| compound | system | theory | remark | result |
|---|---|---|---|---|
| SiO2 on Si0.75Ge0.25(110) strained to Si | Si dangling bond (backed by three Si, a centre of the Pb family) near the interface, 0.9 Å into the Si0.75Ge0.25 from interface 1, total charge 0, reaction: Si-H + H2O → Si-OH + H2 | RPBE + transition-state theory with a kT/h prefactor | one path at one site in one model; not checked against measurements | log10(kf/s⁻¹) with zero-point energy correction at 125 °C -4.1; log10(kf/s⁻¹) with zero-point energy correction at 400 °C 3.1; common logarithm of the zero-point-corrected back-reaction rate in s⁻¹ at 125 °C -10.5; common logarithm of the zero-point-corrected back-reaction rate in s⁻¹ at 400 °C -0.7 |
| an O vacancy near the interface of HfSiO4 on Si(001) | 2.7 Å into the amorphous HfSiO4 from interface 1, the upper (001) face of Si against HfSiO4, total charge +1, reaction: H in the O vacancy → the vacancy + H on a nearby anion | r²SCAN + transition-state theory with a kT/h prefactor | one path at one site in one model; not checked against measurements | log10(kf/s⁻¹) with zero-point energy correction at 125 °C -11.9; log10(kf/s⁻¹) with zero-point energy correction at 400 °C -1.5 |
| three-Ga-backed N dangling-bond trap near Si₃N₄ on polar-face Al₀.₂₅Ga₀.₇₅N | 0.9 Å into the Al0.25Ga0.75N from interface 2, the N face, (000-1), of Al0.25Ga0.75N against Si3N4, total charge 0, reaction: N-H → bare N + H on a nearby anion | HSE06 + transition-state theory with a kT/h prefactor | one path at one site in one model; not checked against measurements | log10(kf/s⁻¹) with zero-point energy correction at 125 °C 9.0; log10(kf/s⁻¹) with zero-point energy correction at 400 °C 10.8; common logarithm of the zero-point-corrected back-reaction rate in s⁻¹ at 125 °C 10.3; common logarithm of the zero-point-corrected back-reaction rate in s⁻¹ at 400 °C 11.6 |
| (001) silicon with a SiO₂ overlayer | Si dangling bond (backed by three Si, a centre of the Pb family) near the interface, 0.9 Å into the Si from interface 1, total charge 0, reaction: Si• + H2 → Si-H + H | HSE06 + transition-state theory with a kT/h prefactor | one path at one site in one model; the released atom ends up bonded, not free; this method missed its lab check | log10(kf/s⁻¹) with zero-point energy correction at 125 °C 7.8; log10(kf/s⁻¹) with zero-point energy correction at 400 °C 10.1 |
| As dangling bond (backed by one Al, one Ga and one In) near the interface of Al₂O₃ on As-terminated In₀.₅Ga₀.₅As(001) | 1.0 Å into the In0.5Ga0.5As from interface 2, the lower As-terminated (001) face of In0.5Ga0.5As against Al2O3, total charge 0, reaction: As-H + NH3 → As-NH2 + H2 | r²SCAN+rVV10 + transition-state theory with a kT/h prefactor | one path at one site in one model; not checked against measurements | log10(kf/s⁻¹) with zero-point energy correction at 125 °C -15.3; log10(kf/s⁻¹) with zero-point energy correction at 400 °C -3.5; common logarithm of the zero-point-corrected back-reaction rate in s⁻¹ at 125 °C 0.3; common logarithm of the zero-point-corrected back-reaction rate in s⁻¹ at 400 °C 5.7 |
| C dangling bond (three Si back bonds) near the interface of SiO₂ with the polar faces of 4H-SiC | 0.8 Å into the 4H-SiC from interface 2, the C face, (000-1), of 4H-SiC against SiO2, total charge -1, reaction: C-H → bare C + H in a nearby bond | HISS + transition-state theory with a kT/h prefactor | one path at one site in one model; the bonds that change differ from those named; the same calculation in HSE06 missed its lab check | log10(kf/s⁻¹) with zero-point energy correction at 125 °C -25.9; log10(kf/s⁻¹) with zero-point energy correction at 400 °C -9.8; common logarithm of the zero-point-corrected back-reaction rate in s⁻¹ at 125 °C -17.0; common logarithm of the zero-point-corrected back-reaction rate in s⁻¹ at 400 °C -4.5 |
| regular Si-Si bond adjacent to the SiO₂-on-relaxed-Si₀.₂₅Ge₀.₇₅(001) interface | 0.7 Å into the Si0.25Ge0.75 from interface 2, total charge 0, reaction: Si-Si + H2O → Si-OH + H-Si | r²SCAN+rVV10 + transition-state theory with a kT/h prefactor | one path at one site in one model; the bonds that change differ from those named; the reactants have a lower arrangement; not checked against measurements | log10(kf/s⁻¹) with zero-point energy correction at 125 °C -6.6; log10(kf/s⁻¹) with zero-point energy correction at 400 °C 1.6 |
| ordinary Si-Si bond close to the interface of SiO₂ with Si₀.₅Ge₀.₅(001) coherently strained to Si | 1.6 Å into the Si0.5Ge0.5 from interface 1, total charge 0, reaction: Si-Si + HCl → Si-Cl + H-Si | HISS + transition-state theory with a kT/h prefactor | one path at one site in one model; more than one step, with one saddle converged; not checked against measurements | log10(kf/s⁻¹) with zero-point energy correction at 125 °C -6.3; log10(kf/s⁻¹) with zero-point energy correction at 400 °C 1.8; common logarithm of the zero-point-corrected back-reaction rate in s⁻¹ at 125 °C 0.3; common logarithm of the zero-point-corrected back-reaction rate in s⁻¹ at 400 °C 5.7 |